vacancy on the Ga site near the interface of SiO2 and GaN (1-100), in GaN, 1.5 Å from interface 2, bonded to 4 N atoms
functional: DFT-HSE06
remark: one site in one model; not converged with the cell's size; this method missed its lab check
transition level above valence band of GaN (-2/-3): 2.67 eV
transition level below conduction band of GaN (-2/-3): 0.54 eV
transition level above valence band of amorphous SiO2 (-2/-3): 3.94 eV
transition level below conduction band of amorphous SiO2 (-2/-3): 3.53 eV